According to PBEsol at r²SCAN's lattice, a hydrogen–sulfur defect pair (H_i–S_O) in baddeleyite-type HfO2 (charge -1, at a 3-fold site of O, C1 symmetry, local vibrational mode: the 2nd highest of 3) has a harmonic frequency ω of 1175 1/cm. At the r²SCAN+rVV10 level, the band of the rock of SiH3 bonded to Si (mixed with the motion of the slab's own bonds; 2 modes per cell) at the reacting site after the step SiH4(g) → SiH3* + H* (at two bonded surface atoms (bare Si and bare Si)) on H/Si(110) (H-capped everywhere but the reacting site) (1.3 nm² per periodic cell) (remark: the product may have lower forms) shows an intensity-weighted mean harmonic frequency of 531 1/cm. According to r²SCAN, a lithium–calcium defect pair (Li_Ga–Ca_Ga) in hexagonal GaN (charge -2, Cs symmetry, local vibrational mode: the 5th highest of 5 found about its light atoms, in a phonon gap) (remark: its lab check passed, but had no case like this; the defect has a further local mode, which wasn't calculated; further local modes may be missing) has a harmonic frequency ω of 403 1/cm and a harmonic frequency with ⁶Li replacing ⁷Li at the defect's Li site of 415 1/cm. At the r²SCAN level, a hydrogen–silicon defect pair (H_i–Si_Ge) in Ge-I (at the measured lattice, charge +1, C3v symmetry, local vibrational mode: the 3rd highest of 4, a bend or wag of H across its bonds to Si and Ge, 2-fold degenerate) shows a harmonic frequency ω of 362 1/cm, a harmonic vibrational frequency (64-site supercell, single k-point) of 369 1/cm and a harmonic LVM frequency ω with ³⁰Si instead of ²⁸Si as the defect Si atom of 361 1/cm. At the GGA-PBEsol level, the band of the bend of OH bonded to two Sr and Ti (the higher in wavenumber of 2 such; 4 modes per cell) on hydroxylated tetragonal SrTiO3(001), SrO-ended, with 3.3 OH that bridge two Sr and 3.3 lattice OH per nm² (1.2 nm² per periodic cell) (remark: such values missed their lab check in r2SCAN+rVV10; the real surface's full reconstruction is left out) shows an intensity-weighted mean harmonic frequency of 1227 1/cm. According to RPBE at r²SCAN's lattice, Cl on C's site next to interstitial H in 4H-SiC (space group P63mc) (4H polytype, charge -1, C1 but nearly Cs symmetry, local vibrational mode: the 2nd highest of 3) has a harmonic frequency ω of 1400 1/cm. According to r²SCAN+rVV10, the band of the O-H stretch of hydrogen-bonded OH bonded to Si (one mode per cell) at the reacting site before the step O-H* + (O)2HfCl2* → (O)3HfCl* + HCl (earlier: HfCl4 binds at O-H and loses Cl as HCl, then the grafted group loses Cl as HCl to another O-H) on amorphous SiO2 with 4.1 OH per nm² (1.5 nm² cell) (remark: such values missed their lab check in r2SCAN+rVV10; one small patch, and a learned potential made the glass) has a harmonic frequency ω of 3611 1/cm and a harmonic frequency ω of the deuterated analog (D for H) of 2631 1/cm. At the GGA-PBEsol level, the band of the antisymmetric C-H stretch of CH2 bonded to two C (mixed with the antisymmetric C-H stretch of CH2 bonded to C and Si; antisymmetric C-H stretch of CH3 bonded to C; one mode per cell) at the reacting site after the step N-H* + Si(nPr)Cl3 → N-Si(nPr)Cl2* + HCl on β-Si3N4(0001) with surface densities of 6.0 nm⁻² for NH2 and 6.0 nm⁻² for NH (1.5 nm² per periodic cell) (remark: such values missed their lab check in r2SCAN+rVV10; the product may have lower forms) shows a harmonic frequency ω of 2990 1/cm.